Simulation summary

| Crystal | Symmetry | Case | Method | Defect formation energy at the valence band maximum (q = +1) [eV] | Defect formation energy at the valence band maximum (q = 0) [eV] | Defect formation energy at the valence band maximum (q = -1) [eV] |
|---|---|---|---|---|---|---|
| orthorhombic Zn2SnSiN4 | Pmn2_1 | C atom occupying a N lattice site, 4b site (0.22, 0.82, 0.89), in equilibrium with the compound's decomposition products | r²SCAN with HSE06 band edges | 3.69 | 3.50 | 4.75 |